Q: What does DFT-r2SCAN give for the neutral Sn vacancy in α-PbO2-type tin(IV) oxide [Pbcn, No. 60] (48-site supercell, μ_O at the O-rich limit) (remark: doubtful)?
A: The energy of formation is 7.29 eV.

Q: What does DFT (LDA) give for the (110) face of tetrataenite (NiFe) (3.5 Å thick film)?
A: The work function Φ is 4.64 eV.

Task: estimate the DFT (LDA) result for the (11-20) face of InAlO3 [R3m, No. 160] (8.1 Å thick film) (remark: doubtful: it includes the strain energy of another functional's geometry).
Answer: surface energy γ 1.62 J/m²

Q: What does MS2 give for the (110) face of chalcopyrite CGSe (7.9 Å thick film)?
A: The electron affinity χ is 3.86 eV.
In the lab, CuGaSe2 (I-42d) shows an electron affinity of 4 eV.

Q: What does SevenNet-0+D3(BJ) (machine-learned potential) give for Sc4Zr3O12 (scandium zirconate) [R-3, No. 148]?
A: The mean atomic volume is 12.2 Å³/atom.

Task: estimate the MACE-MPA-0 (machine-learned potential) result for the (10-10) surface of AlIn5N6 [P31m] (15.8 Å film).
Answer: surface energy γ 1.34 J/m²

Task: estimate the DFT-r2SCAN result for the neutral O vacancy (4-fold site) in CuGaGe2O6 [R3, No. 146] (40-atom supercell).
Answer: density of states within about 0.4 eV of the Fermi energy 0.142 states/eV per atom

Task: estimate the DFT-r2SCAN result for the (11-20) surface of ZrWN2 [P-6m2] (3.7 Å film).
Answer: work function Φ 2.94 eV